DFT results

- BiPTe₂S₄ in P1, #1, 2 GPa: HSE06 (remark: doubtful: the cells may differ in a second way, such as a distortion that only some of them made, so their differences needn't come from the stated change) theoretical E_g 1.4 eV
- Nb4Mo8IrRh3 in Cm: HSE06 theoretical E_g 0.0 eV
- Ni₃B₂ in Immm, #71, ε_[001] = +2%, uniaxial: HSE06 theoretical E_g 0.0 eV
- VCr₂CdO₆ in R3, #146, ε_[112̄0] = +2%, uniaxial: HSE06 theoretical E_g 2.3 eV